Task: estimate the DFT-r2SCAN result for TbCl2F (C2/c) (remark: 4f levels left out).
Answer: computed a$_V$ (lowest direct gap) -0.04 eV and B 60.1 GPa